Computed values

## pyridine adsorbed on AlN(0001), with NH2 on three in four of the top Al atoms and NH3 on the rest, coverage 1.00 per nm², intact
RPBE-D3//r2SCAN+rVV10 results
remark: not checked against measurements; the slab has an unscreened polarization field
electronic adsorption energy ΔE_ads, exothermic negative: -0.53 eV

## baddeleyite (zirconium oxide), Fe substitutional on Zr (Fe_Zr), charge -1, spin 5/2, about C1 symmetry, nucleus: O with 3 Zr at 2.12 to 2.20 Å and 1 Fe at 2.34 Å, 2.34 Å from the atom with the most spin
HSE06 hybrid DFT results
¹⁷O isotropic hyperfine coupling constant: -6.15 MHz
¹⁷O axial hyperfine parameter b with A∥ = a + 2b: -1.75 MHz
eQV_zz/h at the ¹⁷O nucleus: -1.10 MHz
asymmetry parameter η: 0.42
integrated spin magnetization in the atom's Voronoi volume: 0.041 electrons
net s-electron spin within the atom's projector augmented-wave sphere: 0.004 electrons

## Si(100)-(2×1), with one Cl on each dimer atom, C atom (in C4H8O; bonded to 2 H and 2 C; one of 2 alike) of reacted butanal (inserted into a surface Si-Si bond), coverage 0.85 per nm²
PBEsol ΔSCF on r2SCAN+rVV10 geometries results
remark: other products may be lower
C 1s binding energy (referenced to the vacuum level of the adsorbate-free surface, calibrated to one measured line): 289.75 eV

## aqueous species Ce(OH)(H2O)7³⁺, dodecahedral, singlet
B3LYP-D4/C-PCM with no outer waters results
O–H bond length of the H with the most positive partial charge: 0.972 Å
zero-point energy (ZPE): 471.1 kJ/mol
coordination number of Ce: 8

## TiBr4 + HI → TiBr3I + HBr (gas-phase protonolysis)
transition-state theory with Eckart tunneling on ωB97M-V//ωB97X-D3(BJ) results
remark: this method missed its lab check on rates
log10 k_HPL at 100 °C (k in cm³/molecule/s): -23.0
log10 k_HPL at 200 °C (k in cm³/molecule/s): -20.7
log10 k_HPL at 300 °C (k in cm³/molecule/s): -19.1
log10 k_HPL at 400 °C (k in cm³/molecule/s): -18.0

## bare Cu(100), ordered monolayer of the phosphonic acid C8H19O3P (R-PO(OH)2 → RPO3* + H2, R = octyl), 5.26 molecules per nm², 2 per cell
optB88-vdW on rev-vdW-DF2 geometries results
remark: this kind of calculation missed its lab check; such changes were mostly too negative; noisy by about 0.05 eV
work function difference (coated minus uncoated): 0.40 eV

## gas-phase dissociation TiCpF → TiF + Cp
CCSD(T)//ωB97X-D3(BJ) results
remark: not checked against measurements
0 K bond dissociation energy: 4.70 eV

## one Au adatom on free-standing graphene with a V2(H)4 divacancy, i.e. one H bonded to each of the 4 rim atoms
rev-vdW-DF2 on r2SCAN+rVV10 geometries results
remark: the same calculation in r2SCAN+rVV10 missed its lab check
binding energy at the most stable site, relative to the free atom (positive = bound): 0.86 eV
transition-state energy relative to the isolated atom, for passage through the sheet: 1.27 eV
ΔE at the most stable site, relative to an adatom on the defect-free sheet: -0.49 eV
ΔETS for passing through the sheet (ref. adatom on pristine sheet): 1.64 eV

## clean surface of Al2O3 in the amorphous phase, C atom (in C2H6Al; bonded to 3 H and Al, and to Al of the surface) of reacted AlMe2Cl (split into C2H6Al (on Al and O) and Cl (on Al)), coverage 0.90 per nm²
HSE06 ΔSCF on r2SCAN+rVV10 geometries results
remark: its lab check passed, but had no case like this; one small patch, and a learned potential made the glass; other products may be lower
C 1s binding energy (referenced to the vacuum level of the adsorbate-free surface, calibrated to one measured line): 290.59 eV

## second intermediate in the aqueous oxidation of the Si-Si bond of Si(OH)3-SiH3 (a cluster model of silicon) by H2O2 with HCl, 3 further explicit waters, etchant at 1 mol/L, its parts already together, multistep oxidation; at this point: adduct
B3LYP-D4/C-PCM results
d(Si–Si) for the bond to the leaving group: 2.350 Å

## gas-phase dissociation InH(NMe2)2 → In(NMe2)2 + H
r2SCAN-D4//ωB97X-D3(BJ) results
remark: not checked against measurements
0 K bond dissociation energy: 2.71 eV

## amorphous SiO2 with 4.1×10¹⁴ OH/cm², bis(cyclopentadienyl)ruthenium adsorbed on a full inhibitor layer of (dimethylamino)trimethylsilane (bound by SiMe3(NMe2) + H* → SiC3H9* + C2H7N; 2.8 per nm²), less one molecule per cell,, 1.45 nm² cell
transition-state theory on ωB97M-V//r2SCAN+rVV10 results
remark: not checked against measurements; one patch of a glass that a learned potential made; the slab has a lower form; with estimated vibrations
kB T² d ln k_des/dT for molecular desorption at 250 °C: 0.66 eV
common logarithm of k_des in s⁻¹ for the molecularly adsorbed species leaving intact at 150 °C: 8.4
common logarithm of k_des in s⁻¹ for the molecularly adsorbed species leaving intact at 250 °C: 9.9
common logarithm of k_des in s⁻¹ for the molecularly adsorbed species leaving intact at 350 °C: 10.9

## amorphous indium gallium zinc oxide with an atomic ratio of In:Ga:Zn = 1:1:2, O atom (bonded to 4 Zn; 3.31 Å from the defect) at an O vacancy (charge 0; the missing O was bonded to 1 Ga and 2 Zn; nearest metals Ga at 1.5 Å, Zn at 1.6 Å, Zn at 1.7 Å, Zn at 3.2 Å and Ga at 3.3 Å)
HSE06 on r2SCAN geometries results
remark: such values missed their lab check; a learned potential made the glass
¹⁷O quadrupole coupling constant (C_Q): -1.62 MHz

## O/RuAl(110), CsCl-type substrate, O coverage of 8.0 atoms/nm² after random deposition and anneal, mean of 2 samples, 101 Å² surface cell
PBEsol + Boltzmann transport results
remark: the same calculation in r2SCAN missed its lab check on pure metals
diffuse scattering fraction 1 - p (0 for specular scattering): 0.762
excess resistivity × film thickness per surface, thick-film limit, mean over current directions: 8.28 μΩ cm nm
thickness-normalised excess resistivity Δρ·d for one surface of a thick film, current in the [001] direction: 4.71 μΩ cm nm
thickness-normalised excess resistivity Δρ·d for one surface of a thick film, current in the [1-10] direction: 11.86 μΩ cm nm

## rearranged form of bare β-Ga2O3(010), after replacing 5.1 O per nm² by 2 Cl each, removal of one surface atom as GaCl3(g), 1.37 nm² cell
RPBE//r2SCAN+rVV10 results
remark: not checked against measurements; a rebuilt layer, which a real surface needn't reach; an upper bound
removal energy of the most easily removed site found, with surface species providing any ligands: 0.20 eV

## the gas-phase dissociative ionization e⁻ + MoBr → Mo + Br⁺ + 2 e⁻
PBE0-D3(BJ)//ωB97X-D3(BJ) results
remark: not checked against measurements; includes a large, rough spin-orbit shift
reaction threshold energy from thermochemistry at 0 K: 14.95 eV

## wurtzite gallium mononitride (P63mc, no. 186), vacancy-Fe pair (V_N–Fe_Ga), charge +2, spin 2, about Cs symmetry, nucleus: Ga with 4 N at 1.92 to 1.95 Å, 3.24 Å from the atom with the most spin
HSE06 hybrid DFT results
remark: the isotropic part lacks core polarization
Fermi contact term for ⁶⁹Ga: 14.9 MHz
⁶⁹Ga anisotropic hyperfine parameter b (A∥ = a + 2b): 1.24 MHz

## polar orthorhombic (Pca21) ZrO2 with Gd on 12.5% of the cation sites and compensating vacancies on 3.12% of the O sites, stress-free, one quasi-random Zr28Gd4O62 cell, single domain, axis 1 the long one and 3 along the polarization as counted from fluorite
DFT-LDA results
remark: not checked against measurements; a more distorted form of the stress-free polar phase is lower
C11: 308 GPa
C22: 374 GPa
C33: 387 GPa
C23: 145 GPa
C13: 134 GPa
C12: 153 GPa

## isolated neutral Ca–Mn diatomic system, lowest electronic state found, head-on collision, by centre-of-mass energy
scalar-relativistic CCSD(T) results
remark: not checked against measurements
minimum internuclear distance at a collision energy of 10 eV: 1.471 Å
minimum internuclear distance at a collision energy of 30 eV: 1.190 Å
minimum internuclear distance at a collision energy of 100 eV: 0.913 Å
minimum internuclear distance at a collision energy of 300 eV: 0.695 Å
minimum internuclear distance at a collision energy of 1000 eV: 0.4943 Å
minimum internuclear distance at a collision energy of 3000 eV: 0.3304 Å

## zinc-blende aluminium arsenide, La substitutional on Al (La_Al), neutral
HSE06 (partly with r2SCAN force constants) + T-matrix results
remark: not checked against measurements; from a small supercell, whose images affect the defect strongly
phonon-scattering resonance frequency f_res: 1.1 THz

## the gas-phase reaction HN(CH3)2 + cyclo[OSiH2OSiH2] → CH3N(CH3)SiH2OSiH2OH, second reactant: a molecular model of a siloxane ring of two Si; surface modeled: silica
r2SCAN-D4//ωB97X-D3(BJ) results
remark: not checked against measurements
ΔrH(298 K): -88.6 kJ/mol

## amorphous InGaZnO4 of low density (5.24 g/cm³), Zn atom (bonded to 5 O; 2.50 Å from the defect) at interstitial H (charge -1; as a hydroxyl; nearest metals Zn at 2.5 Å, In at 2.7 Å, In at 2.9 Å, Zn at 3.0 Å and In at 3.4 Å)
r2SCAN meta-GGA results
remark: not checked against measurements; a learned potential made the glass; the structure isn't a minimum in HSE06; it may ionize in a larger cell; metals trap two of the electrons, and in HSE06 such forms are almost never as stable as charge +1; without the cell's charged background, about 0.2 eV higher per unit of positive charge; with the core hole its sign may differ
initial-state ΔBE(Zn 1s) vs. the Zn mean in the defect-free film: -0.36 eV
initial-state zinc 1s core-electron binding energy minus that of the same atom without the defect: 0.03 eV

## amorphous Ga-Zn mixed oxide with a molar Ga-to-Zn ratio of 1:2, Zn atom (bonded to 4 O; 3.56 Å from the defect) at an O vacancy holding one H (charge +1; as H on metal; the missing O was bonded to 2 Ga and 1 Zn; nearest metals Ga at 1.7 Å, Zn at 2.9 Å, Ga at 3.0 Å, Zn at 3.4 Å and Zn at 3.4 Å)
LAK on r2SCAN geometries results
remark: such values missed their lab check; a learned potential made the glass; the sign means little, as η is near 1
⁶⁷Zn quadrupolar coupling constant C_Q: 18.1 MHz

## dissociative electron attachment to gas-phase GeH2(AsH3) yielding rearranged GeH(AsH3)⁻ and H
r2SCAN-D4//ωB97X-D3(BJ) results
remark: not checked against measurements
reaction threshold energy from thermochemistry at 0 K: 0.22 eV

## amorphous indium gallium zinc oxide with an atomic ratio of In:Ga:Zn = 3:1:1, O atom (of a hydroxyl; neighbours In at 2.23 Å (which has 6 O), In at 2.31 Å (6 O), In at 2.32 Å (7 O); H at 0.981 Å; 0.98 Å from the defect) at interstitial H (charge -1; as a hydroxyl; nearest metals In at 2.5 Å, In at 2.6 Å, In at 2.7 Å, Zn at 2.8 Å and In at 2.8 Å)
LAK ΔSCF on r2SCAN geometries results
remark: a learned potential made the glass; metals trap two of the electrons, and in HSE06 such forms are almost never as stable as charge +1; includes a lasting rearrangement of the glass; without the cell's charged background, about 0.2 eV higher per unit of positive charge
EB(O 1s) − ⟨EB(O 1s, defect-free film)⟩: 1.31 eV

## Ti ad-cluster of 6 atoms on Ti(0001), unreacted with the surface
RPBE results
remark: the same calculation in r2SCAN+rVV10 missed its lab check; the slab's magnetism may be an artefact
energy of the heaped or upright form less the flat-lying form: 0.32 eV

## MFM capacitor at V = 0 (film: Pca21 HfO2 (001), both electrodes: Ti (0001)), 8 cation planes thick, hcp Ti strained to fit the film, abrupt single-domain model, polarization counted from cubic fluorite
r2SCAN+rVV10 results
remark: not checked against measurements
minimum principal strain of the electrode matched to the film (tensile positive): 2.7 %
upper principal value of the electrode's lattice-mismatch strain when fitted to the film (positive if stretched): 3.0 %

## clean Co(0001) single-crystal surface, ordered monolayer of the phosphonic acid C8H19O3P (R-PO(OH)2 → RPO3* + H2, R = octyl), 4.76 molecules per nm², 1 per cell
optB88-vdW on rev-vdW-DF2 geometries results
remark: not checked against measurements; uncertain by about 0.2 μB
coating-induced spin moment change of the ferromagnetic slab: 0.6 μB per molecule

## gaseous Ta(OMe)3, name: trimethoxotantalum
ωB97M-V//ωB97X-D3(BJ) results
proportion of Ta 5d character in the vertically ionised molecular orbital: 58 %
proportion of Ta 6s character in the vertically ionised molecular orbital: 40 %
root-mean-square orbital radius r_rms of the electron removed by vertical ionization: 1.7 Å

## amorphous In-Zn mixed oxide with a molar In-to-Zn ratio of 1:3, Zn atom (bonded to 4 O; to 5 O without the defect; 2.74 Å from the defect) at interstitial H (charge -1; as H on metal; nearest metals Zn at 1.7 Å, Zn at 1.8 Å, In at 2.7 Å, Zn at 2.7 Å and Zn at 2.9 Å)
r2SCAN meta-GGA results
remark: such values missed their lab check; a learned potential made the glass; usually not the lowest form at this charge; the sign means little, as η is near 1
⁶⁷Zn quadrupolar coupling constant C_Q: 26.2 MHz
electric field gradient asymmetry parameter: 0.91

## 4H-carborundum, O-Si pair (O_i–Si_C), 4H polytype, charge -2, Cs symmetry
HSE06 at r2SCAN's lattice results
average distance between the defect O atom and 2 neighboring Si atoms: 1.743 Å

## clean (110) facet of Mo, trichloro(cyclopentadienyl)hafnium adsorbed, 1.12 nm² cell
transition-state theory on optB88-vdW//r2SCAN+rVV10 results
remark: not checked against measurements; the adsorbed molecule has a nearly broken bond
kB T² d ln k_des/dT for molecular desorption at 250 °C: 2.73 eV
common logarithm of k_des in s⁻¹ for the molecularly adsorbed species leaving intact at 150 °C: -14.1
common logarithm of k_des in s⁻¹ for the molecularly adsorbed species leaving intact at 250 °C: -7.8
common logarithm of k_des in s⁻¹ for the molecularly adsorbed species leaving intact at 350 °C: -3.6
common logarithm of k_des in s⁻¹ for the molecularly adsorbed species leaving intact at 450 °C: -0.6